Computed values

GaN(0001), with three Cl for every four top Ga atoms, one impact of a neutral 25 eV Xe atom, incident along the normal, on a line that passes 1.42 Å from Cl 1.8 Å above the top and 0.16 Å from Ga 0.1 Å below the top, slab at 0 K, depths below the host's highest atom, negative above it by r2SCAN molecular dynamics (remark: one trajectory, not a mean) -> kinetic energy of the target slab 78.9 fs into the simulation 8.64 eV, kinetic energy of the target slab 87.4 fs into the simulation 9.49 eV, kinetic energy of the target slab 154.3 fs into the simulation 8.81 eV, kinetic energy of the target slab 275 fs into the simulation 9.26 eV, kinetic energy of the target slab 381.7 fs into the simulation 8.51 eV, kinetic energy of the target slab 440.6 fs into the simulation 8.94 eV
V_O + S near the interface of o-Hf₀.₅Zr₀.₅O₂(100) on amorphous SiO₂, within orthorhombic-phase Hf₀.₅Zr₀.₅O₂ at a distance of 0.3 Å from interface 1 by HSE06 (remark: one site in one model; the defect moves or rebonds away from this site; includes a wider rearrangement of the stack; its depth differs with its charge; this method missed its lab check) -> E_t − E_V (+4/+2, o-Hf₀.₅Zr₀.₅O₂) 2.45 eV
clean Ge(001)-(2×1) apart from the reaction site, reaction NH* → N* + H* (decomposition of an adsorbed fragment; the group's H moves to a surface Ge atom that is two bonds from its site) bridging the two atoms of one dimer (Ge and Ge), in-plane supercell area 2.56 nm² by r2SCAN+rVV10 (remark: this method missed its lab check on barriers; a state with two lone dangling bonds may have a lower, spin-polarized form; other bonds change too; the forward barrier counts from a state in which a bond has already changed; the surface rearranged as it relaxed) -> E_a from the start of the path 2.16 eV, E_a,rev 1.08 eV
theta-alumina, Si substituting for Al (SiAl), charge 0, spin 1/2, on the Al site with 4 O at a mean 1.77 Å, about C1 symmetry, nucleus: O with 1 Si at 1.69 Å and 2 Al at 1.88 to 1.92 Å, 1.69 Å from the atom with the most spin by DD-PBE0 on HSE06 geometries (remark: this charge is never the stable one) -> isotropic ¹⁷O hyperfine constant A_iso -117 MHz, ¹⁷O dipolar hyperfine coupling T (A∥ = a_iso + 2T) -9.55 MHz, ¹⁷O nuclear quadrupole coupling e²Qq/h 3.82 MHz, integrated spin magnetization in the atom's Voronoi volume 0.076 electrons
adsorbed antimony cluster of 3 atoms on clean RuAl(110), most stable structure located, not reacted with the substrate by RPBE (remark: the same calculation in r2SCAN+rVV10 missed its lab check) -> cluster binding energy per atom vs. separated adatoms on the surface (positive = bound) 0.00 eV, E_(N−1) + E_1 − E_N (adsorbed clusters and isolated adatom) -0.04 eV, E_bind per atom, free-atom reference (positive = stable) 3.59 eV
bare monoclinic HfO2(-111), N atom (in C2H6N; bonded to 2 C, and to Hf of the surface) of the adsorbed product of the step HfCp(NMe2)3 → Hf(C5H5)(NMe2)2* + NMe2*, coverage 0.76 per nm² by PBEsol ΔSCF on r2SCAN+rVV10 geometries (remark: not checked against measurements; the product may have lower forms) -> nitrogen 1s core-electron binding-energy shift relative to N bonded to 2 C and Hf in gaseous HfCp(NMe2)3, averaged over 3 such atoms -0.74 eV
a-InGaZnO (In:Ga:Zn = 2:1:3), Zn atom (bonded to 4 O at 1.92 to 2.03 Å), defect-free, melt-quenched sample 5 by HSE06 on r2SCAN geometries (remark: such values missed their lab check; a learned potential made the glass) -> C_Q(⁶⁷Zn) 23.8 MHz
aqueous equilibrium [Cu(C10H13N2O8)(H2O)]²⁻ ⇌ [Cu(C10H12N2O8)(H2O)]³⁻ + H⁺, ligand, in any protonation state: ethylenediaminetetraacetate by r2SCAN-D4/SMD//B3LYP-D4 with 12 explicit outer waters (remark: the same calculation in ωB97M-V/SMD missed its lab check; the method's mean absolute error on like measurements is 2.6 log units) -> ionisation constant pKa at 25 °C 9.8
reaction MoH2Cp2* + O* → MoH2(cyclo[CCHCHCHCH])(Cp)* + OH* on Mo(321) precovered with 10.8 O per nm², slab cell with a surface area of 1.67 nm² by RPBE//rev-vdW-DF2 (remark: the barrier may be far too high, as the path may not begin at the reactant's lowest pose; the clean surface's cell may differ in width; it binds differently on the clean surface) -> change in transition-state energy from the clean surface, with both energies relative to the gas 4.23 eV
hydroxylated α-quartz SiO₂(101̄0) with 7.6 vicinal silanols nm⁻², etch step (*O)2SiF2 + HF(g) → (*O)SiF3 + *OH (HF breaking the Si-O back bond, with a neighbouring group of the surface as the proton's relay; once the site has reacted with 1 HF), A_cell = 1.31 nm² by r2SCAN+rVV10 (remark: not checked against measurements) -> E_ads of the reactant (negative if bound) -0.75 eV, relative energy of the product (separated reactants = 0) -0.52 eV, reaction energy E_rxn of product formation at the best site located, referenced to infinitely separated reactants -0.63 eV
solid Fe(C5H4Br)2 (C5H4Br has SMILES Brc1ccc[cH-]1), molecular P21 phase with a 2-formula-unit primitive cell by PBE0-D4//rev-vdW-DF2 (remark: the same calculation in rev-vdW-DF2 missed its lab check on differences between like compounds; melting and decomposition are ignored; this method overstates metal-organics' vapor pressures, on average over tenfold) -> decimal logarithm of the saturated vapour pressure in Pa at 25 °C 0.6, decimal logarithm of the saturated vapour pressure in Pa at 50 °C 1.7, decimal logarithm of the saturated vapour pressure in Pa at 100 °C 3.6, decimal logarithm of the saturated vapour pressure in Pa at 150 °C 5.0, sublimation point at 1 Torr 332 K
HZO (space group Pc), H-Ti pair (Hᵢ–Ti_Hf), polar orthorhombic phase, Hf and Zr in alternate (001) planes, charge 0, spin 1/2, about C1 symmetry, nucleus: Hf with 7 O at 2.02 to 2.26 Å, 3.99 Å from the atom with the most spin by DD-PBE0 on HSE06 geometries -> integrated spin magnetization in the atom's Voronoi volume 0.001 electrons
orthorhombic HfAl (space group Cmcm), vacancy-N pair (Vac_Al–Nᵢ), in a hole beside the vacant site by PBEsol + defect scattering theory (remark: not checked against measurements) -> average residual resistivity per at.% over crystal directions, dilute limit 31.2 μΩ cm per at.%
wurtzite aluminum nitride, Hf-Hf pair (HfAl–HfAl), charge -1, spin 1/2, about Cs symmetry, nucleus: Al with 4 N at 1.86 to 1.90 Å, 3.3 Å from the atom with the most spin, mean of 2 alike by PBEsol on HSE06 geometries (remark: the isotropic part lacks core polarization) -> a_iso(²⁷Al) 17.4 MHz, ²⁷Al anisotropic hyperfine constant b (A∥ = a + 2b) 1.32 MHz
InAl3As4 (space group P-43m), interstitial Si, an ordered alloy by r²SCAN (remark: the guest may have taken a host atom's site) -> d_NN(Si–As) at q = +4 2.37 Å
(110) surface of tungsten carrying 0.9 F per nm² on the terrace, etch step *WOF + *F → WOF2(g) (the W is an adatom, and takes F from the terrace), 1.13 nm² slab cell by r2SCAN+rVV10 (remark: not checked against measurements) -> E_rxn to the adsorbed product state 0.37 eV
amorphous oxide of In and Zn in the atomic ratio 5:1, O atom (bonded to 3 In at 2.08 to 2.20 Å), defect-free, melt-quenched sample 7 by HSE06 on r2SCAN geometries (remark: such values missed their lab check; a learned potential made the glass) -> electric quadrupole coupling constant C_Q of the O-17 nucleus 3.60 MHz
amorphous Ta2O5 with 4.7 OH per nm², Si atom (in C3H9Si; bonded to 3 C, and to O of the surface) of reacted SiMe3Cl (split into C3H9Si (on O) and Cl (with no bond to the surface)), coverage 0.79 per nm² by r2SCAN on r2SCAN+rVV10 geometries (remark: one small patch, and a learned potential made the glass; the surface is metastable, as it has a lower form; other products may be lower) -> atoms-in-molecules (AIM) charge on Si in the ground state 2.88 e, Q_Bader of Si (final state, incl. core-hole charge) 2.12 e, Bader electron gain ΔN of the adsorbate in response to core ionization (overestimates the transferred charge) 0.22
interstitial O near the interfaces of the HfO₂/SiO₂/Si(110) structure, SiO₂ on the top face of Si(110), in the amorphous SiO₂ 1.1 Å from interface 1, 2-fold Si-coordinated at charge 0, 2-fold at charge -2 by HISS (remark: one site in one model; a metastable level in HSE06; its rebonding leaves an atom further out short of a bond; the same calculation in HSE06 missed its lab check) -> Fermi energy relative to the Si VBM at which charge states -1 and -2 are equally stable 0.87 eV
4H-SiC (P63mc) with Pb on 6.25% of the C sites (3.0×10²¹ cm⁻³), periodic array of neutral dopants, site beside 4 Si (hexagonal), at the undoped r2SCAN lattice, site symmetry 3m, no spin-orbit coupling by r²SCAN (remark: not checked against measurements; the structure may be peculiar to so small a cell; another form is close in energy, and other methods may prefer it; the doped cell is a semimetal) -> calculated mean energy of the lowest Pb p level in the gap (above the valence band edge) 1.24 eV, calculated bottom of the lowest Pb p level in the gap (above the valence band edge) 0.87 eV, calculated top of the lowest Pb p level in the gap (above the valence band edge) 1.59 eV, filling of the lowest Pb p level in the gap 100 %, share on Pb of the lowest Pb p level in the gap 33 %
Ag(111) slab, initially bare, with O surface coverage of 1.2 atoms per square nanometre, reaction O(g) → O(surface), 0.86 nm² slab cell by r2SCAN+rVV10 (remark: this method missed its lab check) -> integral reaction energy at this coverage, averaged from zero coverage -3.49 eV
Ru(0001), with a quarter layer of O in hcp hollows (2×2), C atom (bonded to H and 2 C; one of 5 alike) of intact adsorbed aniline, coverage 0.99 per nm² by RPBE ΔSCF on r2SCAN+rVV10 geometries (remark: not checked against measurements) -> core-level C 1s binding-energy shift (relative to C bonded to H and 2 C in gaseous aniline, a mean over 5 such atoms, after adding the adsorbate-free surface's work function) -0.48 eV
Rh(100) with adsorbed cyclo-CCHCH₂CHCHCHCHCH by r2SCAN+rVV10//rev-vdW-DF2 (remark: the same calculation in rev-vdW-DF2 missed its lab check) -> formation energy with CH₄(g) and H₂(g) as reference states 7.18 eV
C₂H₆* dissociation to C₂H₅* and H* on Mo/Si-terminated t-MoSi₂(110) by rev-vdW-DF2 (remark: this method missed its lab check) -> intrinsic activation energy of the surface step, from the adsorbed reactant 0.93 eV, apparent activation energy relative to the gas-phase reactant 0.56 eV